First-principles data

Ti3Co2NiGeSi2 [No. 6]; r2SCAN (remark: doubtful: it includes the strain energy of another functional's geometry); ΔH_mix relative to Ti3Co3GeSi2 (P-6) and Ti3Ni3GeSi2 (P-6) 4.226 meV per atom